According to BEEF-vdW, a (010)-oriented monoclinic Au2 Ca3 Sr4 surface (C2/m) (6.2 Å thick film) has a theoretical VBM–CBM gap of 0.00 eV.